{"formula": "sodium americium sulfide (NaAmS2)", "sg": "No. 166", "xc": "r2SCAN meta-GGA", "magnetisation [T]": 0.74, "spin polarisation at Fermi level [%]": 100}